With r2SCAN ΔSCF on r2SCAN+rVV10 geometries, we obtain for an O atom (in C2H7O2Si; bonded to H and O; accepting an H bond from O, donating an H bond to O) of the adsorbed product of the step O-SiMe2(NMe2)* + H2O2 → O-SiMe2(OOH)* + HNMe2 (earlier: SiMe2(NMe2)2 binds at O-H and loses NMe2 as HNMe2) on (101) surface of α-cristobalite SiO₂ with a single-silanol density of 4.9 nm⁻² (coverage = 0.61/nm2) (remark: its lab check passed, but had no case like this; the product may have lower forms) an initial-state contribution to the substrate-referenced oxygen 1s binding-energy shift of 1.36 eV.